We ran r²SCAN+rVV10 on CuNZn (F4̄3m, No. 216) and found that its volume per atom is 11 Å^3/atom.
When A15 Mo3Al (Pm-3n) is calculated with PET-OMat-S (machine-learned potential), the volume per atom is 15 Å^3/atom.
When NaPZn (P4/nmm, No. 129) is calculated with PET-OMAD-S (machine-learned potential), the volume per atom is 18 Å^3/atom.
We ran PBEsol on Al₆LiSc (Fm3̄m, No. 225) and found that its volume per atom is 17 Å^3/atom.
When O₃SeZn₄ (P4̄3m, No. 215) is calculated with PBE, the volume per atom is 15 Å^3/atom.
We ran PBE on MoNTi (P3m1, No. 156) and found that its volume per atom is 12 Å^3/atom.
We ran optB88-vdW on ordered In₀.₅Ga₀.₅P₀.₅Sb₀.₅ (P4mm, No. 99) and found that its volume per atom is 26 Å^3/atom.
When ZrSb (Fm-3m) is calculated with PET-OMAD-S (machine-learned potential), the volume per atom is 24 Å^3/atom.